Simulation summary

PBE0-D3(BJ) on r2SCAN+rVV10 geometries predicts that one N2 molecule in organosilicate glass (SiCOH) with 25% of its bridges as Si-CH2-Si (Si32C16O48H32 model) (guest in the most stable position of one cell, its centre 2.76 Å from the nearest atom of the empty glass, nearest guest–host pair N–H at 2.59 Å) (remark: not checked against measurements; the glass is a bond-switching model) has a ΔE_sol (free gas → dissolved state, negative if exothermic) of -0.30 eV. RPBE on rescaled r2SCAN geometries gives Cl trapped at a vacancy of N in TiN (Fm-3m) (Cl next to 6 Ti and 12 N, including the vacancy's formation, Cl taken from HCl with release of H2, removed N referred to the pure element) (remark: not checked against measurements) an E_sol (no ZPE) of 4.97 eV and a ZPE-corrected solution energy (ZPE from r2SCAN) of 4.99 eV. r2SCAN+rVV10 on rescaled r2SCAN geometries predicts that the Cl interstitial (Cl_{i}) in NiAl (Pm-3m) (most favorable position, Cl surrounded by 2 Ni and 2 Al atoms, supplied by HCl decomposition with H2 evolution) (remark: not checked against measurements; the small cell strains the interstitial, raising its energy) has an E_sol (no ZPE) of 6.60 eV and a ZPE-corrected solution energy (ZPE from r2SCAN) of 6.61 eV. r²SCAN predicts that Ni substituting for Ta (Ni_{Ta}) in TaC (Fm-3m) (chemical potentials bounded by the elemental phases or spontaneous vacancy formation, competing compounds not considered) (remark: not checked against measurements) has a dissolution energy of Ni from bulk Ni (Ta-rich) of 2.69 eV and a dissolution energy of Ni from bulk Ni (C-rich) of 2.06 eV. PBE0-D3(BJ) on r2SCAN+rVV10 geometries predicts that one He atom in amorphous Si44N62H26 (a model of SiN:H at 20 at.% H concentration) (guest in the most stable position of one cell, its centre 2.25 Å from the nearest atom of the empty glass, nearest guest–host pair He–H at 2.29 Å) (remark: not checked against measurements; the glass is a bond-switching model) has a ΔE_sol (free gas → dissolved state, negative if exothermic) of 0.01 eV. HSE06 on r2SCAN geometries predicts that interstitial Ru in amorphous MgSiO3 (total charge +1, EF halfway between the band edges, sample mean over cells with the metal at each cell's lowest-energy site) (remark: not checked against measurements; a learned potential made the glass; the glass settled further in some cells) has a solution energy referenced to the isolated Ru atom of -2.47 eV. optB86b-vdW on r2SCAN geometries predicts that a substitutional Cu impurity at the B site in HfB₂ (No. 191) (remark: not checked against measurements; may not be converged with the cell's size) has a Cu impurity formation energy, referenced to bulk Cu and bulk B of 2.51 eV. RPBE on rescaled r2SCAN geometries predicts that the C interstitial (C_{i}) in W (Im-3m) (lowest-energy site, C coordinated by 6 W, relative to C in diamond) (remark: the same calculation in r2SCAN missed its lab check on heats of solution) has an E_sol (no ZPE) of 1.86 eV. r2SCAN+rVV10 predicts that one Cl2 molecule in sp²-bonded a-BN (guest in the most stable position of one cell, its centre 2.63 Å from the nearest atom of the empty glass, nearest guest–host pair Cl–N at 2.25 Å) (remark: not checked against measurements; the glass is a bond-switching model; for the intact gas, which may also react with the glass) has a ΔE_sol (free gas → dissolved state, negative if exothermic) of 0.01 eV and a ZPE correction to the solution energy of 0.04 eV. r²SCAN gives Mo on Ti's site in Ti (P63/mmc) (remark: not checked against measurements) an impurity formation energy of Mo with μ_Mo = E_bulk(Mo) of 0.58 eV. r²SCAN gives interstitial Mo in amorphous Ta2N (relaxation started from the biggest holes in the network, averaged over sites) (remark: not checked against measurements; a learned potential made the glass) an E_sol vs. bulk Mo of 0.58 eV. PBE0-D3(BJ) on r2SCAN+rVV10 geometries gives one Cl2 molecule in hydrogen-free a-SiOC containing 9 at.% carbon (Si42C10O64 cell) (guest in the most stable position of one cell, its centre 3.33 Å from the nearest atom of the empty glass, nearest guest–host pair Cl–O at 2.76 Å) (remark: not checked against measurements; the glass is a bond-switching model; for the intact gas, which may also react with the glass) a ΔE_sol (free gas → dissolved state, negative if exothermic) of -0.58 eV. RPBE on r2SCAN geometries gives Li substituting for Al (Li_{Al}) in CuAl2 (I4/mcm) (chemical potentials bounded by the elemental phases or spontaneous vacancy formation, competing compounds not considered) (remark: not checked against measurements) a dissolution energy of Li from bulk Li (Cu-rich) of -0.15 eV and a dissolution energy of Li from bulk Li (Al-rich) of 0.08 eV. r²SCAN gives an interstitial Al atom in a-SiO2 with an OH:Si ratio of 1:6 (total charge +3, EF halfway between the band edges, sample mean over cells with the metal at each cell's lowest-energy site) (remark: not checked against measurements; the glass is a bond-switching model; the glass settled further in some cells) an E_sol vs. bulk Al of 3.16 eV and a solution energy referenced to the isolated Al atom of -0.43 eV. PBE0-D3(BJ) on r2SCAN+rVV10 geometries predicts that one CO2 molecule in hydrogenated amorphous silicon carbon nitride (SiCN:H) with 39 at.% H (model composition Si36N22C28H54) (guest in the most stable position of one cell, its centre 2.84 Å from the nearest atom of the empty glass, nearest guest–host pair O–H at 2.66 Å) (remark: not checked against measurements; the glass is a bond-switching model; for the intact gas, which may also react with the glass) has a ΔE_sol (free gas → dissolved state, negative if exothermic) of -0.41 eV. PBE0-D3(BJ) on r2SCAN+rVV10 geometries predicts that one Ne atom in HfSiO4 (amorphous) (guest in the most stable position of one cell, its centre 2.74 Å from the nearest atom of the empty glass, nearest guest–host pair Ne–O at 2.75 Å) (remark: not checked against measurements; a learned potential made the glass) has a ΔE_sol (free gas → dissolved state, negative if exothermic) of -0.04 eV.